1. Co₂NiBe₃ (P4/nmm, no. 129): DFT (r2SCAN) volumetric mass density 6.61 g/cm^3, energy above the lowest-energy combination of other phases 2 meV atom⁻¹, cohesive energy (E_coh) 4.54 eV/atom, total DOS at the Fermi energy 0.45 per eV per atom
2. TiAuAl (P6₃/mmc, no. 194): r²SCAN+rVV10 volumetric mass density 9.28 g/cm^3, energy above the lowest-energy combination of other phases -34 meV atom⁻¹, cohesive energy (E_coh) 4.71 eV/atom, total DOS at the Fermi energy 0.57 per eV per atom
3. ThSbTe (P4/nmm, no. 129): r²SCAN+rVV10 volumetric mass density 8.90 g/cm^3, energy above the lowest-energy combination of other phases -48 meV atom⁻¹, cohesive energy (E_coh) 5.07 eV/atom, total DOS at the Fermi energy 0.41 per eV per atom
4. CsLiI₂ (Cmc2₁, no. 36): r²SCAN+rVV10 volumetric mass density 4.14 g/cm^3, energy above the lowest-energy combination of other phases 4 meV atom⁻¹, cohesive energy (E_coh) 2.91 eV/atom
5. Th₂Si(P₂O₇)₃ (P2₁/m, no. 11), no spin: DFT (r2SCAN) volumetric mass density 3.89 g/cm^3, cohesive energy (E_coh) 6.02 eV/atom
6. KSCN (Ima2, no. 46): DFT (r2SCAN) volumetric mass density 1.84 g/cm^3, energy above the lowest-energy combination of other phases 55 meV atom⁻¹, cohesive energy (E_coh) 4.56 eV/atom; vs experiment: KSCN (orthorhombic, Pbcm): density 1.886 g/cm³ (287 K)
7. CsNbSe3 (Cmc21): r²SCAN+rVV10 volumetric mass density 5.08 g/cm^3
8. KLiAl₂S₄ (I-4, no. 82): DFT (PBEsol) volumetric mass density 2.14 g/cm^3
9. NaTlHPO3 (C2): r²SCAN+rVV10 volumetric mass density 4.89 g/cm^3, energy above the lowest-energy combination of other phases 26 meV atom⁻¹, cohesive energy (E_coh) 4.28 eV/atom
10. Ta₂WAlC₂ (P6₃/mmc, no. 194): DFT (r2SCAN) volumetric mass density 12.71 g/cm^3, cohesive energy (E_coh) 7.41 eV/atom, total DOS at the Fermi energy 0.469 per eV per atom
11. LiNbTe2 (P-3m1): DFT (r2SCAN) volumetric mass density 6.11 g/cm^3, energy above the lowest-energy combination of other phases 124 meV atom⁻¹, cohesive energy (E_coh) 3.81 eV/atom, total DOS at the Fermi energy 0.41 per eV per atom
12. Ac₂Cu (P-3m1, no. 164): DFT (r2SCAN) volumetric mass density 7.95 g/cm^3, cohesive energy (E_coh) 3.72 eV/atom
13. MgNbB4 (P6/mmm): DFT (r2SCAN) volumetric mass density 4.71 g/cm^3, energy above the lowest-energy combination of other phases 11 meV atom⁻¹, cohesive energy (E_coh) 6.00 eV/atom, total DOS at the Fermi energy 0.34 per eV per atom
14. NaCa2ScO4 (Cm): r²SCAN+rVV10 volumetric mass density 3.51 g/cm^3, energy above the lowest-energy combination of other phases 31 meV atom⁻¹, cohesive energy (E_coh) 5.84 eV/atom
15. LiAgBr₂ (I-42d, no. 122): r²SCAN+rVV10 volumetric mass density 4.26 g/cm^3, cohesive energy (E_coh) 2.98 eV/atom
16. MgGaF₃ (R3m, no. 160): DFT (r2SCAN) volumetric mass density 3.89 g/cm^3, energy above the lowest-energy combination of other phases 191 meV atom⁻¹, cohesive energy (E_coh) 4.32 eV/atom
17. La2AcTl (P42/mmc): r²SCAN+rVV10 volumetric mass density 8.73 g/cm^3, cohesive energy (E_coh) 3.95 eV/atom, total DOS at the Fermi energy 1.175 per eV per atom
18. SiOS (Cmc2₁, no. 36): DFT (r2SCAN) volumetric mass density 2.17 g/cm^3, energy above the lowest-energy combination of other phases 38 meV atom⁻¹, cohesive energy (E_coh) 5.34 eV/atom
19. TiWO₂(PO₄)₂ (Pc, no. 7): r²SCAN+rVV10 volumetric mass density 4.05 g/cm^3, energy above the lowest-energy combination of other phases 7 meV atom⁻¹, cohesive energy (E_coh) 6.10 eV/atom
20. SmRhP (I4₁md, no. 109): DFT (r2SCAN) volumetric mass density 8.19 g/cm^3, energy above the lowest-energy combination of other phases -4 meV atom⁻¹, total DOS at the Fermi energy 0.46 per eV per atom
21. marcasite-type RuP2 (Pnnm): DFT (r2SCAN) volumetric mass density 6.19 g/cm^3, energy above the lowest-energy combination of other phases -76 meV atom⁻¹, cohesive energy (E_coh) 5.05 eV/atom; vs experiment: density 6.26 g/cm³ (loellingite, 298 K)
22. CrSeBr (Pmmn, no. 59): DFT (r2SCAN) volumetric mass density 4.64 g/cm^3, energy above the lowest-energy combination of other phases 5 meV atom⁻¹, cohesive energy (E_coh) 3.40 eV/atom
23. CaMgCdN2 (P3m1): DFT (r2SCAN) volumetric mass density 4.74 g/cm^3, energy above the lowest-energy combination of other phases 133 meV atom⁻¹, cohesive energy (E_coh) 3.44 eV/atom
24. LiBS₄ (C2/c, no. 15): DFT (r2SCAN) volumetric mass density 2.14 g/cm^3, energy above the lowest-energy combination of other phases 82 meV atom⁻¹, cohesive energy (E_coh) 3.81 eV/atom
25. Li₂PtZnGa₂ (P-3m1, no. 164): DFT (r2SCAN) volumetric mass density 8.26 g/cm^3, energy above the lowest-energy combination of other phases 78 meV atom⁻¹, cohesive energy (E_coh) 3.15 eV/atom, total DOS at the Fermi energy 0.26 per eV per atom
26. GeSiO3 (R-3): rev-vdW-DF2 volumetric mass density 3.97 g/cm^3, energy above the lowest-energy combination of other phases 67 meV atom⁻¹
27. α-SnO: r²SCAN+rVV10 volumetric mass density 6.52 g/cm^3, energy above the lowest-energy combination of other phases 39 meV atom⁻¹, cohesive energy (E_coh) 4.58 eV/atom, total DOS at the Fermi energy 0.02 per eV per atom; vs experiment: density 6.45 g/cm³ (given as specific gravity), cohesive energy 837.1 kJ/mol (standard enthalpy of atomisation at 298 K)
28. Sc₂Mg₂HgCd₃ (R3m, no. 160): DFT (PBEsol) volumetric mass density 6.93 g/cm^3, total DOS at the Fermi energy 0.37 per eV per atom
29. KGeP (P6₃mc, no. 186): r²SCAN+rVV10 volumetric mass density 3.19 g/cm^3, energy above the lowest-energy combination of other phases 22 meV atom⁻¹, cohesive energy (E_coh) 3.23 eV/atom
30. Rb₂Mg₂W₃O₁₂ (P2₁3, no. 198): DFT (r2SCAN) volumetric mass density 5.04 g/cm^3, energy above the lowest-energy combination of other phases 12 meV atom⁻¹, cohesive energy (E_coh) 5.85 eV/atom
31. RbTlIn3Br5 (P1): r²SCAN+rVV10 volumetric mass density 5.41 g/cm^3, cohesive energy (E_coh) 2.86 eV/atom
32. TiH₂ (P6₃mc, no. 186): DFT (r2SCAN) volumetric mass density 3.76 g/cm^3, cohesive energy (E_coh) 3.57 eV/atom, total DOS at the Fermi energy 0.256 per eV per atom; vs experiment: TiH2 (phase not stated): density 3.9 g/cm³ (285 K), cohesive energy 3.59 eV per atom